First-principles data

compound & space group & method & remark & result \\
\hline
Ba$_4$AsPI$_2$ & No. 10 & hybrid DFT (HSE06) & - & computed least direct gap 1.81 eV; computed band gap with spin-orbit coupling 1.76 eV; computed least direct gap with spin-orbit coupling 1.76 eV \\
NbYON$_2$ & No. 26 & hybrid DFT (HSE06) & - & computed least direct gap 2.46 eV; computed band gap with spin-orbit coupling 2.19 eV \\
NaFe$_2$Br$_8$ (sodium iron bromide) & No. 2 & r²SCAN+U+rVV10 & - & computed least direct gap 0.80 eV \\
praseodymium oxyselenide (Pr$_2$O$_2$Se) & No. 164 & hybrid DFT (HSE06) & 4f levels left out & computed least direct gap 3.67 eV \\